{"formula": "Ga1 Mg1 Y1", "sg": "P6₃/mmc, #194", "xc": "r2SCAN", "plasma energy ħω_p [eV]": 3.17, "RMS Fermi velocity [×10⁵ m/s]": 7.17, "bulk resistivity × electron mean free path [×10⁻¹⁶ Ω m²]": 37.0, "smallest intraband plasma frequency [eV]": 2.81, "largest principal plasma frequency [eV]": 3.80, "ρλ product along the best axis [×10⁻¹⁶ Ω m²]": 27.2}
{"formula": "F4 Sn1", "sg": "I4₁/amd, #141", "xc": "r2SCAN", "bulk modulus B [GPa]": 82}
{"formula": "Ag2 Al3 Hf1 Ni1 Zr2", "sg": "Amm2, #38", "xc": "r2SCAN", "Hf 5d orbital occupancy per atom": 3.0, "mean energy of the filled hafnium 5d states measured from the Fermi level [eV]": -2.13, "Zr 4d orbital occupancy per atom": 3.1, "mean energy of the filled zirconium 4d states measured from the Fermi level [eV]": -1.89, "Ni 3d orbital occupancy per atom": 8.8, "mean energy of the filled nickel 3d states measured from the Fermi level [eV]": -2.52}
{"formula": "Ag1 Mg1 P1", "sg": "F4̄3m, #216", "xc": "r2SCAN", "average Bader volume per Mg atom [Å³]": 6.3, "average Bader volume per Ag atom [Å³]": 22.4, "average Bader volume per P atom [Å³]": 28.2}
{"formula": "Fe1 O6 Os1 Tl1", "sg": "P312, #149", "xc": "r2SCAN+U", "plasma energy ħω_p [eV]": 1.65, "RMS Fermi velocity [×10⁵ m/s]": 2.00, "bulk resistivity × electron mean free path [×10⁻¹⁶ Ω m²]": 42.5, "smallest intraband plasma frequency [eV]": 1.52, "largest principal plasma frequency [eV]": 1.87, "ρλ product along the best axis [×10⁻¹⁶ Ω m²]": 34.9}
{"formula": "Ga8 Pt3 Sr3", "sg": "C2/m, #12", "xc": "r2SCAN", "lightness (L*)": 82, "CIELAB a*": -2, "CIELAB yellow-blue coordinate b*": 5, "CIELAB chroma C*": 5}
{"formula": "Be1 Cs2 Hf1 Te4", "sg": "Fddd, #70", "xc": "r2SCAN+rVV10", "tellurium electric field gradient (Vzz) [×10²¹ V/m²]": 18.6, "Te quadrupolar asymmetry parameter ηQ": 0.16}
{"formula": "Fe2CoPt5", "sg": "Pbam", "xc": "r2SCAN", "average partial charge on iron by Bader partitioning [e]": 0.96, "average partial charge on cobalt by Bader partitioning [e]": 0.50, "average partial charge on platinum by Bader partitioning [e]": -0.48}
{"formula": "Nb1 S4 V1", "sg": "Cmm2, #35", "xc": "r2SCAN+rVV10", "average Bader volume per Nb atom [Å³]": 12.1, "average Bader volume per V atom [Å³]": 9.3, "average Bader volume per S atom [Å³]": 23.2}
{"formula": "C₁₃H₉N₃O", "sg": "Cc, #9", "xc": "r2SCAN+rVV10", "H–O nearest-neighbor distance [Å]": 0.99, "C–H nearest-neighbor distance [Å]": 1.08, "C–N nearest-neighbor distance [Å]": 1.16, "first-neighbor distance r(N–N) [Å]": 1.27, "C–O nearest-neighbor distance [Å]": 1.34, "first-neighbor distance r(C–C) [Å]": 1.37}
{"formula": "TbHg3", "sg": "P63/mmc", "xc": "r2SCAN", "lightness (L*)": 84, "CIELAB a*": 4, "CIELAB yellow-blue coordinate b*": 5, "CIELAB chroma C*": 6}
{"formula": "Be2 Cl8 Mn1 Rb1", "sg": "P1̄, #2", "xc": "r2SCAN+U+rVV10 shifted to the HSE06 gap", "calculated absorption onset relative to the band gap [eV]": 0.14, "E_onset (direct absorption, α = 10/μm) [eV]": 1.36, "direct-transition absorption coefficient α(589 nm) [per μm]": 7.9, "ideal solar cell efficiency for a 0.5 μm thick absorber with direct absorption only [%]": 28.0}
{"formula": "Au8 Sr1 Zn4", "sg": "I4/mmm, #139", "xc": "r2SCAN", "ρλ along the worst axis [×10⁻¹⁶ Ω m²]": 14.6}
{"formula": "Br6 In1 Na1 Pa1", "sg": "P3̄1c, #163", "xc": "r2SCAN+rVV10", "absolute value of the nuclear quadrupole coupling constant of indium [MHz]": 8.07, "highest-frequency In NQR line [MHz]": 1.35, "bromine electric field gradient (Vzz) [×10²¹ V/m²]": 8.41, "Br quadrupolar asymmetry parameter ηQ": 0.73, "absolute value of the nuclear quadrupole coupling constant of bromine [MHz]": 62.8, "highest-frequency Br NQR line [MHz]": 34.1}
{"formula": "Al4 O12 Sb2 Sr1", "sg": "I4/m, #87", "xc": "r2SCAN", "electron band mass [m_0]": 0.45}
{"formula": "Ni6 Pt5", "sg": "P1, #1", "xc": "HSE06", "calculated E_gap [eV]": 0.00}
{"formula": "Al1 Ru2 Ti1", "sg": "P4/mmm, #123", "xc": "r2SCAN", "ruthenium electric field gradient (Vzz) [×10²¹ V/m²]": -5.03, "Ru quadrupolar asymmetry parameter ηQ": 0.26, "absolute value of the nuclear quadrupole coupling constant of ruthenium [MHz]": 56.0, "highest-frequency Ru NQR line [MHz]": 16.6, "titanium electric field gradient (Vzz) [×10²¹ V/m²]": -0.02, "aluminum electric field gradient (Vzz) [×10²¹ V/m²]": 0.78}
{"formula": "Au2 Bi1 Sb1 Sr2", "sg": "P6̄m2, #187", "xc": "HSE06", "calculated E_gap with SO coupling [eV]": 0.00}
{"formula": "Au4 Pd2 Ti1", "sg": "C2/m, #12", "xc": "r2SCAN", "heat of formation [eV atom⁻¹]": -0.34}
{"formula": "neighborite (NaMgF₃)", "xc": "r2SCAN", "sodium electric field gradient (Vzz) [×10²¹ V/m²]": -0.61, "Na quadrupolar asymmetry parameter ηQ": 0.15, "absolute value of the nuclear quadrupole coupling constant of sodium [MHz]": 1.52, "highest-frequency Na NQR line [MHz]": 0.764, "magnesium electric field gradient (Vzz) [×10²¹ V/m²]": 0.123, "Mg quadrupolar asymmetry parameter ηQ": 0.91}
{"formula": "RbLaSiS4", "sg": "Pnma", "xc": "r2SCAN+rVV10", "VB1–VB2 splitting [eV]": 0.00}
{"formula": "Mg2NiCl6", "sg": "C2/m", "xc": "HSE06", "calculated minimum direct band gap [eV]": 4.54}
{"formula": "I2 Pa1 Te1", "sg": "Cm, #8", "xc": "r2SCAN+rVV10 shifted to the HSE06 gap", "calculated absorption onset relative to the band gap [eV]": 0.07, "E_onset (direct absorption, α = 10/μm) [eV]": 0.79, "direct-transition absorption coefficient α(589 nm) [per μm]": 18, "ideal solar cell efficiency for a 0.5 μm thick absorber with direct absorption only [%]": 12.4}
{"formula": "Ba1 S1 Se1 Sn1", "sg": "P6₃mc, #186", "xc": "HSE06", "calculated minimum direct band gap [eV]": 1.43, "calculated E_gap with SO coupling [eV]": 1.03, "calculated direct gap Eg,dir with spin-orbit coupling included [eV]": 1.22}
{"formula": "PtBi4", "sg": "C2/c", "xc": "r2SCAN+rVV10", "heat of formation [eV atom⁻¹]": -0.08}
{"formula": "Ag1 Ga2 Pd2", "sg": "P4/mbm, #127", "xc": "r2SCAN", "interband contribution to ε2 at 3 eV": 12, "interband contribution to ε2 at 5 eV": 6.1}
{"formula": "Bi2 F8 Rb1", "sg": "C2/m, #12", "xc": "r2SCAN", "average Bader volume per Rb atom [Å³]": 24.2, "average Bader volume per Bi atom [Å³]": 14.7, "average Bader volume per F atom [Å³]": 14.3}
{"formula": "Ag2 Ba1 F8 Zn1", "sg": "P1̄, #2", "xc": "r2SCAN", "elastic shear modulus [GPa]": 19.6, "modulus of elasticity [GPa]": 52.0, "Poisson's ratio": 0.32, "mass per unit volume [g/cm3]": 5.18, "B [GPa]": 44.5, "universal anisotropy index (5G_V/GR + KV/KR − 6)": 1.9}
{"formula": "Br4 Cl2 K2 Zr1", "sg": "C2/m, #12", "xc": "r2SCAN+rVV10", "absolute value of the nuclear quadrupole coupling constant of zirconium [MHz]": 20.1, "highest-frequency Zr NQR line [MHz]": 6.01, "bromine electric field gradient (Vzz) [×10²¹ V/m²]": 10.2, "Br quadrupolar asymmetry parameter ηQ": 0.32, "absolute value of the nuclear quadrupole coupling constant of bromine [MHz]": 76.4, "highest-frequency Br NQR line [MHz]": 38.9}
{"formula": "Ag1 As4 Pt3 Sr2", "sg": "P4̄m2, #115", "xc": "r2SCAN", "V/N [Å3/atom]": 20.4}
{"formula": "Co2PdTe4", "sg": "Fd-3m", "xc": "r2SCAN", "stiffness matrix element C11 [GPa]": 121, "stiffness matrix element C12 [GPa]": 72.1, "stiffness matrix element C44 [GPa]": 36.0}
{"formula": "B4 Pu1 Ru1", "sg": "Cmmm, #65", "xc": "r2SCAN", "density of states at the Fermi energy including spin-orbit interaction [per eV per atom]": 0.34}